DFT (PBEsol) run on barium zirconium titanium oxide Ba₂ZrTiO₆ (Fm3̄m, No. 225), (001) plane strained biaxially by +4.5% finished: total energy per atom referenced to zero strain = 53.42 meV per atom, ⟨σ∥⟩ (tension positive) = 12.72 GPa